When intact adsorbed BCl3 on (0001) surface of AlN with three fluorine atoms for every four outermost aluminum atoms (coverage = 1.00/nm2) is calculated with r²SCAN on r²SCAN+rVV10 geometries (remark: the slab has an unscreened polarization field; a bond of the surface opens), the shift of the vacuum level by the adsorbate (relative to the adsorbate-free surface) is 0.74 eV.
We ran r²SCAN on r²SCAN+rVV10 geometries on reacted SiH2I2 (split into H2ISi (on La and O) and I (on La)) on bare hexagonal La2O3(0001) (coverage 0.83 per nm²) (remark: other products may be lower) and found that its shift of the vacuum level by the adsorbate (relative to the adsorbate-free surface) is 0.71 eV.
When intact adsorbed AlMe2(OiPr) on clean Ge(100)-p(2×2) surface with asymmetric dimers (coverage = 0.78/nm2) is calculated with r²SCAN on r²SCAN+rVV10 geometries, the shift of the vacuum level by the adsorbate (relative to the adsorbate-free surface) is -0.26 eV.
When intact adsorbed acetic acid on fluorinated anatase TiO2(101), with 5.2 terminal F and 5.2 bridging F per nm² (coverage = 0.86/nm2) is calculated with r²SCAN on r²SCAN+rVV10 geometries, the shift of the vacuum level by the adsorbate (relative to the adsorbate-free surface) is -0.98 eV.
When reacted hexafluorobutadiene (split into C4F5 (on Si) and F (on Si)) on Si(100)-(2×1) with the dangling bond of every dimer atom saturated by one F (coverage = 0.85/nm2) is calculated with r²SCAN on r²SCAN+rVV10 geometries (remark: other products may be lower), the shift of the vacuum level by the adsorbate (relative to the adsorbate-free surface) is -0.37 eV.
We ran r²SCAN on r²SCAN+rVV10 geometries on intact adsorbed CoCp(CO)2 on bare MgO(100) (coverage 0.71 per nm²) and found that its shift of the vacuum level by the adsorbate (relative to the adsorbate-free surface) is -0.61 eV.
When reacted ClF3 (split into Cl (on As and In), F (on Ga), F (on In) and F (on Ga and In)) on bare In0.5Ga0.5As(110) (coverage 0.69 per nm²) is calculated with r²SCAN on r²SCAN+rVV10 geometries (remark: the alloy is an ordered stand-in; other products may be lower), the shift of the vacuum level by the adsorbate (relative to the adsorbate-free surface) is 0.10 eV.
When intact adsorbed NH3 on bare β-Si3N4(10-10) (coverage 0.76 per nm²) is calculated with r²SCAN on r²SCAN+rVV10 geometries, the shift of the vacuum level by the adsorbate (relative to the adsorbate-free surface) is -1.38 eV.